{"formula": "(111)-oriented Sc6Ga2N surface", "sg": "Fm-3m", "case": "15.0 Å film", "xc": "PBEsol", "surface energy [J m-2]": 1.43}
{"formula": "(110)-oriented TiWB2 surface", "sg": "Amm2", "case": "5.5 Å film", "xc": "WC", "remark": "doubtful: it includes the strain energy of another functional's geometry", "surface energy [J m-2]": 3.63}
{"formula": "ZrTa5Ru6", "sg": "P2/m", "case": "(001) surface, 20.4 Å film", "xc": "HISS", "remark": "doubtful: it includes the strain energy of another functional's geometry", "surface energy [J m-2]": 2.54}
{"formula": "(11-20)-oriented BaOsCoO6 surface", "sg": "P312", "case": "5.1 Å film", "xc": "r2SCAN", "surface energy [J m-2]": 0.54}
{"formula": "(10-10)-oriented Cs2CaCdI6 surface", "sg": "P-3m1", "case": "7.1 Å film", "xc": "HSE06", "surface energy [J m-2]": 0.05}
{"formula": "CoCu6", "sg": "R-3m", "case": "(0001) surface, 14.4 Å film", "xc": "r2SCAN", "surface energy [J m-2]": 1.55}
{"formula": "copper sesquioxide (Cu2O3)", "sg": "Fdd2", "case": "(010) surface, 8.9 Å film", "xc": "r2SCAN+D3(BJ)", "surface energy [J m-2]": 1.62}
{"formula": "(110)-oriented Ti2Mo2Rh surface", "sg": "I4/mmm", "case": "4.4 Å film", "xc": "PBEsol", "surface energy [J m-2]": 2.61}
{"formula": "(110)-oriented Nb8Au surface", "sg": "I4/mmm", "case": "13.7 Å film", "xc": "MACE-MPA-0 (machine-learned potential)", "surface energy [J m-2]": 2.30}
{"formula": "(110)-oriented Sr3Ca4Zn surface", "sg": "P4/mmm", "case": "5.5 Å film", "xc": "r2SCAN", "surface energy [J m-2]": 0.44}
{"formula": "(100)-oriented Na3VBr6 surface", "sg": "C2", "case": "6.7 Å film", "xc": "r2SCAN+D3(BJ)", "remark": "doubtful: it includes the strain energy of another functional's geometry", "surface energy [J m-2]": 0.25}
{"formula": "FeCoNi", "sg": "P4/mmm", "case": "(110) surface, 5.2 Å film", "xc": "PBEsol", "surface energy [J m-2]": 2.77}